First-principles data

compound, space group, case, theory, remark, formation energy [eV per atom]
Mg2VI6 (magnesium vanadium iodide), C2/m, -, rVV10, -, -1.2
SrMgAg2Ga2 intermetallic, P-3m1, -, PBEsol, -, -0.3
Sc3MnNi2 intermetallic, P4/mmm, -, r2SCAN, -, -0.3
Y2IrNi intermetallic, Fm-3m, -, BLYP, doubtful: it includes the strain energy of another functional's geometry, -0.8
SnGeSb4Te8, C2/m, -, rev-vdW-DF2, -, -0.1
SrAlSi2 (strontium aluminum silicide), P-3m1, -, HSE06, -, -0.3
Li4AlGa3Se8 (lithium aluminum gallium selenide), I-4m2, -, rSCAN, doubtful: it includes the strain energy of another functional's geometry, -1.1
SnGe3 (tin germanide), R-3, -, MS-B86bl, doubtful: it includes the strain energy of another functional's geometry, 0.1
CoPdB2, P21/c, -, PBEsol, -, -0.2
Nb3Ge (niobium germanide), Cmcm, -, PET-MAD-S 1.6 (machine-learned potential), -, -0.3
Ca2ZnCu11Ge4 (calcium zinc copper germanide), I4/mmm, -, PBEsol, -, -0.2
CrFePd6 intermetallic, P4/mmm, -, PBEsol, -, -0.1
Hf2Zr7 intermetallic, P-62m, -, r2SCAN+SOC, doubtful: it includes the strain energy of another functional's geometry, 0.0
KRuTeO6, P312, -, r2SCAN, not the ground state, -1.3
La3RhIn4 intermetallic, Im-3m, -, BEEF-vdW, -, -0.2
Fe2NiTe2 (iron nickel telluride), Ibam, "two-dimensional crystal, 1 monolayer", r2SCAN+rVV10, -, 0.0